## Mg6SSe5 (C2/m), (010) surface, 17.2 Å film
HSEsol results
E_vac − E_VBM: 5.54 eV